Calculated properties

Crystal  System  Functional  Remark  Result
α-cristobalite SiO2(101) with 2.4 OSiMe3 and 2.4 OH per nm²  band of the antisymmetric Si-C stretch of CH3 bonded to Si (mixed with the rock of CH3 bonded to Si; 3 modes per cell), 1.6 nm² cell  GGA-PBEsol  not checked against measurements; one of several forms of this termination; less sure, as it couples to atoms that were held  infrared intensity (per cell, field normal to the surface) 0.8 km/mol
(-111) facet of monoclinic HfO2 hydroxylated to 2.3 terminal and 2.3 bridging OH sites per nm²  band of the bend of OH bonded to Hf (one mode per cell) at the reacting site before the step O-H* + Si(nPr)Cl3 → O-Si(nPr)Cl2* + HCl, cell area 1.3 nm²  GGA-PBEsol  not checked against measurements; rough, from few k-points  infrared intensity (per cell, summed over both in-plane directions) 74 km/mol
otherwise hydrogen-terminated Si(110) surface  band of the rock of GeH3 bonded to Ge (2 modes per cell) at the reacting site after the step Ge2H6(g) → GeH3* + GeH3* (at two bonded surface atoms (bare Si and bare Ge)), cell area 1.3 nm²  r2SCAN+rVV10  not checked against measurements; the product may have lower forms  infrared intensity (per cell, field normal to the surface) 0.8 km/mol
amorphous InGaZnO4 with 6.9 OH/nm²  band of the Ga-O stretch of OH bonded to Ga (the higher in wavenumber of 2 such; one mode per cell) at the reacting site before the step O-H* + WF6 → O-WF5* + HF, cell area 1.2 nm²  rev-vdW-DF2  not checked against measurements; one small patch, and a learned potential made the glass  infrared intensity (per cell, field normal to the surface) 24 km/mol
bare W(110)  band of the bend of CH bonded to two C and three W (mixed with the skeletal bend at CH bonded to two C and three W; bend of CH bonded to two C and two W; the 3rd highest in wavenumber of 3 such; one mode per cell) at the reacting site after the step RuCp2 → Ru(C5H5)* + C5H5*, 1.1 nm² cell  rev-vdW-DF2  not checked against measurements; the product may have lower forms  infrared intensity (per cell, field normal to the surface) 1.1 km/mol
clean anatase TiO2(101)  band of the Mo-O stretch of O bonded to Mo and Ti (one mode per cell) at the reacting site before the step MoO2Cl* → MoO2* + Cl* (earlier: MoO2Cl2 dissociates at its bond to Cl), cell area 1.2 nm²  GGA-PBEsol  not checked against measurements  infrared intensity (per cell, field normal to the surface) 37 km/mol
hydroxylated (-111) surface of monoclinic ZrO2 with 4.5 bridging OH groups per nm²  band of the Hf-O stretch of O bonded to Hf and Zr (one mode per cell) at the reacting site before the step O-HfCl3* + H2O → O-HfCl2(OH)* + HCl (earlier: HfCl4 binds at O-H and loses Cl as HCl), cell area 1.3 nm²  rev-vdW-DF2  not checked against measurements  infrared intensity (per cell, field normal to the surface) 16 km/mol
hydroxylated α-Al2O3(0001), with 15.3 bridging OH per nm²  band of the symmetric Si-C stretch of CH3 bonded to Si (one mode per cell) at the reacting site before the step O-H* + O-SiMe2(NMe2)* → (O)2SiMe2* + HNMe2 (earlier: SiMe2(NMe2)2 binds at O-H and loses NMe2 as HNMe2), 1.4 nm² cell  rev-vdW-DF2  not checked against measurements  infrared intensity (per cell, field normal to the surface) 0.0 km/mol